formula  symmetry  case  theory  remark  result
PbSb2O6-type SrSb2O6  P-31m  neutral Sb interstitial, 27-atom cell  PBE  doubtful  net spin magnetisation per cell 0.302 μB; max. atomic spin moment m_s 0.012 μB
cubic BN  -  (110) face, t_film = 9.0 Å  HSE06@PBE  -  ionization potential (IP) 7.6 eV
spinel NiCo2S4  -  -  LDA  -  formation energy per atom -0.7 eV per atom
HfTiSi2  -  (100) film, about 7 Å thick (on the ordered crystal's own axes), with V for the outermost Ti  PBEsol  -  DOS near E_F (about ±0.2 eV) 0.657 states/eV per atom; spin polarisation in the vicinity of the Fermi level 19.35 %; max. atomic spin moment m_s 1.226 μB
LaYSc2O6  R3  -  PBEsol  -  formation energy per atom -3.5 eV per atom
SnGeO4  Cmmm  (010) surface, 9.8 Å film  HSE06@PBE  -  ionization potential (IP) 8.5 eV
TiO  -  film with its surfaces parallel to the (11-20) planes, ~8 Å thick  MS2  -  WF 4.0 eV
Cr3Ir  Pm-3n  Au substituting for Ir, 25% Au  PBEsol  doubtful  DOS near E_F (about ±0.4 eV) 1.385 states/eV per atom